We ran DFT-HSE06 on interstitial Pd in GaAl7N8 in Cm (an ordered alloy) (remark: a lower state may be missing; less sure for a partly filled d or f shell; the host's gap may be too narrow; this method missed its lab check) and found that its (2+/1+) defect level above the top of the valence band is 1.35 eV and its (2+/1+) defect level below the bottom of the conduction band is 3.88 eV.
We ran DD-r²SCAN on the silicon–vacancy complex (Si_Hf–V_O) in ordered Hf0.5Zr0.5O2 in #7 (O position, neighbour shell 2 Hf + 1 Zr averaging 2.11 Å, spin moment 0 μB at q = +2, 1 μB at q = +1) (remark: one charge is never the lowest (negative U)) and found that its (2+/1+) defect level above the top of the valence band is 4.53 eV and its (2+/1+) defect level below the bottom of the conduction band is 1.80 eV.
We ran DD-r²SCAN on Li on Ga's site next to S on N's site in wurtzite GaN in P63mc (net spin 2 μB at charge +1 and 1 μB at charge 0) and found that its (1+/0) defect level above the top of the valence band is 0.64 eV and its (1+/0) defect level below the bottom of the conduction band is 3.05 eV.
We ran DFT-HSE06 on a gadolinium-on-carbon substitution (Gd_C) in Si2CN4 in #41 (remark: a charge may not be stable; the host's gap may be too narrow; not checked against measurements; 4f levels left out) and found that its (2+/1+) defect level above the top of the valence band is 1.67 eV, its (2+/1+) defect level below the bottom of the conduction band is 4.12 eV, its (1+/0) defect level above the top of the valence band is 1.88 eV and its (1+/0) defect level below the bottom of the conduction band is 3.91 eV.
We ran DD-RSH-CAM on Ga on Sb's site in BiSbTe3 in P2/m (an ordered alloy) (remark: an unsure finite-size correction; a charge may not be stable; a lower state may be missing; spin-orbit coupling matters here, and is left out; this method missed its lab check) and found that its (0/2-) defect level above the top of the valence band is 0.31 eV and its (0/2-) defect level below the bottom of the conduction band is 0.16 eV.
When Mn on Mo's site beside an adatom of H in free-standing monolayer 2H-MoSe2 is calculated with r²SCAN+rVV10+SOC (remark: such values missed their lab check), the (1-/2-) defect level above the top of the valence band is 2.17 eV, the (1-/2-) defect level below the bottom of the conduction band is -0.71 eV and the (-1/-2) charge transition level relative to the vacuum level is -3.31 eV.
When Li on Zn's site next to N on O's site in InGaZnO4 in P2/m (with its cations ordered, on the O site with 2 Ga + 2 Zn neighbours at a mean 1.99 Å, net spin 1 μB at charge +3 and 2 μB at charge +2, in a metastable form at charge +2) is calculated with DFT-HSE06 (remark: one charge is never the lowest (negative U)), the (3+/2+) defect level above the top of the valence band is 2.44 eV and the (3+/2+) defect level below the bottom of the conduction band is 0.58 eV.
We ran DFT-HSE06 on interstitial Co in GaAl3P4 in P-43m (an ordered alloy) (remark: a lower state may be missing; less sure for a partly filled d or f shell; this method missed its lab check) and found that its (1+/0) defect level above the top of the valence band is 2.08 eV and its (1+/0) defect level below the bottom of the conduction band is 0.22 eV.
We ran DFT-HSE06 on the boron–germanium complex (B_C–Ge_C) in diamond (C) (most stable geometry for each charge state) (remark: the pair may not be bound) and found that its (0/1-) defect level above the top of the valence band is 1.59 eV, its d(E_T − E_V)/dp, 0/-1 level is 2 meV/GPa and its pressure coefficient of the energy separation from the (0/-1) level up to the CBM is 3 meV/GPa.
We ran DFT-HSE06 on the boron–germanium complex (B_Si–Ge_Si) in beta-Si3N4 in #176 (most stable geometry for each charge state) (remark: not checked against measurements) and found that its (0/1-) defect level above the top of the valence band is 0.85 eV, its d(E_T − E_V)/dp, 0/-1 level is -2 meV/GPa and its pressure coefficient of the energy separation from the (0/-1) level up to the CBM is 16 meV/GPa.
When interstitial Pd in luzonite Ga3AlAs4 in P-43m (an ordered alloy) is calculated with DD-RSH-CAM (remark: a lower state may be missing; less sure for a partly filled d or f shell; this method missed its lab check), the (1+/0) defect level above the top of the valence band is 0.18 eV and the (1+/0) defect level below the bottom of the conduction band is 1.71 eV.
We ran HISS on the sulfur–zirconium complex (S_O–Zr_Si) in low quartz (SiO2) (net spin moment: 0 μB for charge +2, 1 μB for charge +1, metastable defect configuration for charge +1) (remark: it has rearranged away from the named sites; this method missed its lab check) and found that its (2+/1+) defect level above the top of the valence band is 2.19 eV and its (2+/1+) defect level below the bottom of the conduction band is 6.79 eV.